glassy TeO<sub>2</sub>, reaction Te-O + H2O → Te-OH + H-O of one molecule with one Te-O bond, for one representative 2.02 Å Te–O bond, attacked Te coordinated by 4 O, leaving O by 2 Te, Te–O–Te angle 119° by PBE0-D3(BJ) on r2SCAN+rVV10 geometries (remark: the same calculation in r2SCAN+rVV10 missed its lab check on reaction energies; a learned potential made the glass; the attacked bond doesn't fully break) -> reaction energy relative to the gas-phase molecule and the pristine glass (negative = exothermic) 0.38 eV
amorphous oxide of In and Ga in the atomic ratio 1:5, Ga atom (bonded to 5 O; to 4 O without the defect; 2.64 Å from the defect) at interstitial H (charge -1; as a hydroxyl; nearest metals Ga at 2.4 Å, In at 2.6 Å, Ga at 2.6 Å, Ga at 2.9 Å and In at 3.2 Å) by DFT (r2SCAN) (remark: such values missed their lab check; a learned potential made the glass; metals trap two of the electrons, and in HSE06 such forms are almost never as stable as charge +1; includes a lasting rearrangement of the glass) -> quadrupole interaction constant C_Q of the ⁷¹Ga nucleus 13.1 MHz, asymmetry parameter of the nuclear quadrupole interaction 0.70
Rh atom dissolved interstitially in amorphous TeO<sub>2</sub>, q = 0 e, averaged over the simulation cells by HSE06 on r2SCAN geometries (remark: not checked against measurements; a learned potential made the glass; a lower path may be missing) -> migration barrier over 10 Å from the lowest-energy site 2.10 eV
amorphous In-Zn oxide (In:Zn = 2:1), O atom (bonded to 2 In and 1 Zn; to 2 In and 2 Zn without the defect; 2.65 Å from the defect) at interstitial H (charge +1; as a hydroxyl; nearest metals Zn at 2.5 Å, In at 2.6 Å, In at 2.7 Å, In at 3.1 Å and Zn at 3.1 Å) by LAK on r2SCAN geometries (remark: such values missed their lab check; a learned potential made the glass; includes a lasting rearrangement of the glass) -> oxygen-17 quadrupolar coupling C_Q 5.53 MHz
vacant N site near the boundary between Si<sub>3</sub>N<sub>4</sub> and GaN(1-100), within a-Si<sub>3</sub>N<sub>4</sub>, 5.2 Å beyond interface 2, first shell of 3 Si by hybrid DFT (HSE06) (remark: one site in one model; its rebonding leaves an atom further out short of a bond; this method missed its lab check) -> effective correlation energy U_eff at charge state +2 -0.56 eV, effective correlation energy U_eff at charge state +1 1.66 eV
a shorted capacitor of polar (Pca21) Hf0.5Zr0.5O2 (111) between Rh(111) electrodes, 6 cation planes thick, ordered alloy, fcc Rh strained to fit the film, abrupt single-domain model, polarization counted from cubic fluorite, with 1/2 O removed and 1/2 F added for each outermost cation at its top interface by TASK on r2SCAN+rVV10 geometries (remark: not checked against measurements) -> up-minus-down polarization difference in n-type SBH, averaged over both electrodes 0.06 eV
bare AlN(10-10), surface N atom (bonded to 3 Al, and to C of the adsorbate; 0.1 Å above the adsorbate-free surface's top heavy atom; one of 2 alike) beside reacted dicobalt hexacarbonyl tert-butylacetylene (rearranged), coverage 0.59 per nm² by r2SCAN on r2SCAN+rVV10 geometries (remark: other products may be lower) -> atoms-in-molecules (AIM) charge on N in the ground state -1.93 e, Bader charge of N with the core hole (hole charge included) -1.55 e, spread of the N 1s initial-state shifts across like atoms (highest minus lowest) 0.17 eV
uncoated rutile-phase SnO<sub>2</sub>(110), ordered monolayer of the alcohol C4H10O (R-OH → RO* + H*, R = butyl, H* on a surface anion), packing density 3.11 molecules/nm², 2 per supercell by rev-vdW-DF2 (remark: not checked against measurements; sensitive to the slab's thickness) -> SAM formation energy per molecule vs the unfunctionalized surface and gas-phase precursor (negative if exothermic) -1.97 eV, area-normalised energy of reaction between the uncoated substrate and the vapour (negative when exothermic) -6.1 eV/nm²
Mn-decorated Σ9 (221)[1-10] symmetric tilt grain boundary in fcc Rh, taking the place of rhodium atoms, 2.31 solute atoms per square nanometre by r2SCAN + Landauer transport (remark: this method missed its lab check on pure metals' clean boundaries; what a magnetic solute adds depends strongly on the functional; may not be converged) -> spin-up RA product 0.943 fΩ m², spin-resolved specific resistance (spin down) 1.05 fΩ m²
hexagonal CdSe (space group P6<sub>3</sub>mc, hexagonal), Hg on Cd's site at the I2 stacking fault on (0001), charge state 0, relative to its bulk site by r2SCAN (VASP) (remark: not checked against measurements) -> site energy at 0.4 Å from the fault center toward the cation face (cubic stacking) -0.009 eV, site energy E<sub>site</sub> in cubic (ABC) stacking at a distance of 3.1 Å from the central plane of the fault in the anion-face direction -0.003 eV, E<sub>site</sub> at d = 4.0 Å from the fault center (cation-face side, hexagonal layer) -0.007 eV, E<sub>site</sub> at d = 11.1 Å from the fault center (cation-face side, hexagonal layer) 0.000 eV
Au segregated at the Σ5 (310)[001] symmetric tilt grain boundary in bcc Mo, 0.78 nm² per solute atom by DFT (r2SCAN) (remark: this method missed its lab check) -> minimum segregation energy over all sites, relative to a substitutional site in bulk Mo (negative if bound) -0.91 eV
OH-bearing amorphous InGaZnO<sub>4</sub>, rearranged, recoil ejection of H from the surface, T = 0 K, cell area A = 1.16 nm², outward recoil ⊥ surface, outermost H bound to 1 surface O by r2SCAN molecular dynamics (remark: not checked against measurements; a weaker kick sends it skimming sideways, and might free it in the end; a learned potential made the glass) -> critical recoil energy 5.89 eV, ratio of threshold recoil energy to frozen-atom removal energy 1.15
surface decomposition of N(CH<sub>3</sub>)<sub>3</sub>* to CH<sub>3</sub>N(CH<sub>2</sub>)CH<sub>3</sub>* + H* on the Al termination of Ni<sub>2</sub>Al<sub>3</sub>(10-11) by RPBE//rev-vdW-DF2 (remark: not checked against measurements) -> ΔE of reaction with adsorbates at infinite separation -0.49 eV
product complex of the gas-phase ligand exchange WH2Cp2 + TiCl4 → WHCp2Cl + TiHCl3, multiplicity = 1 by r2SCAN-D4//ωB97X-D3(BJ) (remark: not checked against measurements) -> enthalpy at 298 K with respect to the infinitely separated reactants 51.7 kJ/mol
interstitial O near the interface of Al2O3 on GaN(0001), 0.2 Å into the amorphous Al2O3 from interface 2, the N face, (000-1), of GaN against Al2O3, bonded to 3 Al at charge 0, bonded to 4 Al at charge -2 by hybrid DFT (HSE06) (remark: one site in one model; its depth differs with its charge) -> total spin magnetization in charge state -2 0.00 μB, shortest bond length of the O atom, to Al, charge state -2 1.940 angstrom, IAO charge on the oxygen atom (q = -2) -0.88 e
bulk InSb (F-43m) in which 3.12% of the indium sites are occupied by magnesium (impurity density 4.5×10²⁰ cm⁻³), regular array of uncharged dopant atoms, r2SCAN+rVV10-optimized cell of the undoped host, spin-orbit effects omitted by DFT (r2SCAN) (remark: not checked against measurements) -> E<sub>V</sub> − E<sub>F</sub> (undoped host with the same number of holes in jellium) 0.199 eV
the gas-phase oxidative addition NbHCp2 + SiH4 → NbH2(SiH3)Cp2 by ωB97M-V on a saddle from the learned potential OrbMol-v2 (remark: not checked against measurements; DFT didn't confirm this saddle) -> transition-state electronic energy relative to the separated reactants, triplet path, step 1 of 2 103.7 kJ/mol, transition-state electronic energy relative to the separated reactants, triplet path, step 2 of 2 123.6 kJ/mol
a regular Hf-O bond near the interface of orthorhombic Hf0.5Zr0.5O2(100) on amorphous Al2O3, 0.0 Å into the amorphous Al2O3 from interface 1, total charge 0, reaction: among the atoms of Hf-O + H2O, a step that breaks Al-O, Al-O, Al-O and O-H and forms Zr-O, Hf-O, Al-O, Al-O, Al-O and O-H by r2SCAN+rVV10 (remark: one path at one site in one model; not checked against measurements) -> energy of the initial state with respect to the neutral site plus free H<sub>2</sub>O -0.53 eV, E<sub>FS</sub> − E(site⁰) − E(H<sub>2</sub>O, gas) -0.44 eV
protonolysis reaction Ti(CH<sub>3</sub>O)F<sub>3</sub>(g) + CH<sub>3</sub>OH(g) → Ti(CH<sub>3</sub>O)<sub>2</sub>F<sub>2</sub>(g) + HF(g) by transition-state theory with Eckart tunneling on ωB97M-V//ωB97X-D3(BJ) (remark: this method missed its lab check on rates) -> log10 of the fraction of collisions leading to reaction at 100 °C (high-pressure limit) -8.0, log10 of the fraction of collisions leading to reaction at 200 °C (high-pressure limit) -7.4, log10 of the fraction of collisions leading to reaction at 300 °C (high-pressure limit) -7.0, log10 of the fraction of collisions leading to reaction at 400 °C (high-pressure limit) -6.7
substitutional C at a Si site of the coincidence interface joining Si-terminated CoSi<sub>2</sub>(111) to two graphene layers, 1.10 nm² per solute atom, 3:7 coincidence of surface unit cells, 10.9° in-plane rotation, strain in graphene of 0.1% and 0.1% by r2SCAN+rVV10 (remark: the same calculation in r2SCAN missed its lab check; an idealized interface, with no sites tried inside the graphene) -> Rice-Wang change in cleavage work per impurity atom (negative when embrittling), impurity left on the CoSi<sub>2</sub> side of the cleaved interface 0.06 eV, ΔW<sub>sep</sub> (solute on the CoSi<sub>2</sub> fracture surface) 0.01 J/m2
interstitial O near the interface of amorphous HfO2 on amorphous In3GaZn2O8, 5.4 Å into the amorphous In3GaZn2O8 from interface 2, bonded to 2 O at charge +2, bonded to 2 In + 1 Zn at charge -2 by HISS (remark: one site in one model; its depth differs with its charge; the same calculation in HSE06 missed its lab check) -> effective correlation energy U_eff at charge state +1 -0.29 eV
β-Si3N4(0001) with 6.0 NH2 and 6.0 NH per nm², band of the C-C stretch of CH3 bonded to C (mixed with the N-C stretch of CH2 bonded to C and N; Si-N stretch of NH bonded to Hf and Si; the lower in wavenumber of 2 such; 2 modes per cell) at the reacting site after the step N-H* + Hf(NEtMe)4 → N-Hf(NEtMe)3* + HNEtMe, 1.5 nm² cell by rev-vdW-DF2 (remark: not checked against measurements; the product may have lower forms) -> infrared band strength per cell for out-of-plane polarisation 74 km/mol
Rh in place of one Ru atom in the top plane of the stepped Ru(10-15) surface by rev-vdW-DF2 -> height of Rh relative to the top atomic plane of the clean surface 0.06 angstrom, shift of Rh from its lattice site 0.06 angstrom, minimum Rh–Ru interatomic distance 2.56 angstrom, Rh Bader charge -0.23 e, largest shift in a host atom's position 0.03 angstrom
single Fe adatom at an A step (with a square microfacet) of Co(0001) by transition-state theory on RPBE (remark: the same calculation in r2SCAN+rVV10 missed its lab check on barriers; only a scale, as the barrier is under 3 kT) -> terrace diffusion hop rate per path at 250 °C 1.9e+11 s⁻¹, terrace diffusion hop rate per path at 400 °C 3.3e+11 s⁻¹
α-cristobalite SiO2(101) with 4.9 single silanols per nm², band of the rock of CH3 bonded to C (the highest in wavenumber of 5 such; one mode per cell) at the reacting site after the step O-HfCl3* + tBuOH → O-HfCl2(OtBu)* + HCl (earlier: HfCl4 binds at O-H and loses Cl as HCl), 1.6 nm² cell by DFT (PBEsol) (remark: not checked against measurements; the product may have lower forms; rough, from few k-points) -> infrared band strength per cell, summed over the two in-plane axes 96 km/mol
otherwise Cl-covered Si(001)-2×1, band of the Si-H stretch of SiH bonded to two Cl and Si (one mode per cell) at the reacting site after the step SiHCl3(g) → SiHCl2* + Cl* (at the two atoms of one dimer (bare Si and bare Si)), 2.4 nm² cell by r2SCAN+rVV10 (remark: not checked against measurements; the product may have lower forms) -> infrared band strength per cell for out-of-plane polarisation 0.1 km/mol
the product complex of the gas-phase abstraction VCl4 + SiCl3 → VCl3 + SiCl4, triplet by PBE0-D3(BJ)//ωB97X-D3(BJ) (remark: not checked against measurements) -> enthalpy at 298 K with respect to the infinitely separated reactants -212.7 kJ/mol
uncovered (110) face of tantalum, Cl atom (in Cl3Ta; bonded to Ta, and to 3 Ta of the surface; one of 2 alike) of reacted TaCl5 (split into Cl3Ta (on Ta) and 2 × Cl (on Ta)), surface coverage 0.81 nm⁻² by r2SCAN ΔSCF on r2SCAN+rVV10 geometries (remark: its lab check passed, but had no case like this; other products may be lower) -> E<sub>B</sub>(Cl 2p3/2) (E<sub>F</sub> = 0, calibrated to one experimental line) 200.21 eV
bare, distorted (100) surface of cubic TaN, N atom (bonded to 2 C and Zr, and to Ta of the surface; N-C 1.47 Å, N-Zr 2.19 Å, N-surface Ta 2.31 Å) of intact adsorbed ZrCp(NMe2)3, surface coverage 0.65 nm⁻² by PBEsol ΔSCF on r2SCAN+rVV10 geometries (remark: its lab check passed, but had no case like this; the thin slab distorts; the surface is metastable, as it has a lower form; the slab is probably too thin, so it may be 0.4 eV off) -> E<sub>B</sub>(N 1s) (E<sub>F</sub> = 0, calibrated to one experimental line) 399.69 eV, ΔE<sub>B</sub>(N 1s) relative to the substrate line 1.06 eV
gas-phase protolysis TaH3Cp2 + HCOOH → TaH3(HCOO)Cp + CpH by r2SCAN-D4//ωB97X-D3(BJ) (remark: the same calculation in ωB97M-V missed its lab check on transition metals' reaction enthalpies) -> 298 K reaction enthalpy 71.3 kJ/mol
(-111)-oriented monoclinic HfO<sub>2</sub> after surface hydroxylation (2.3 × 10¹⁴ terminal and 2.3 × 10¹⁴ bridging OH groups/cm²), surface O atom (bonded to 2 Hf, and to Ir of the adsorbate; 0.7 Å below the adsorbate-free surface's top heavy atom) beside the adsorbed product of the step O-H* + Ir(acac)3 → O-Ir(acac)2* + Hacac, surface coverage 0.76 nm⁻² by r2SCAN ΔSCF on r2SCAN+rVV10 geometries (remark: its lab check passed, but had no case like this; the product may have lower forms) -> E<sub>B</sub>(O 1s) (adsorbate-free surface E<sub>vac</sub> = 0, calibrated to one experimental line) 534.87 eV, ΔE<sub>B</sub>(O 1s) relative to the substrate line -0.33 eV, initial-state contribution to the O 1s core-level shift relative to the substrate peak -0.29 eV, final-state component of the O 1s CLS (referenced to the substrate line) -0.04 eV
clean, symmetrically dimerized (2×1) diamond(100) surface, surface C atom (bonded to 3 C, and to O of the adsorbate; 0.1 Å above the adsorbate-free surface's top heavy atom) beside intact adsorbed acetylacetone (enol), surface coverage 0.99 nm⁻² by r2SCAN on r2SCAN+rVV10 geometries (remark: at best metastable, as a reacted form is lower) -> atoms-in-molecules (AIM) charge on C in the ground state 0.48 e, Bader charge of C with the core hole (hole charge included) -0.47 e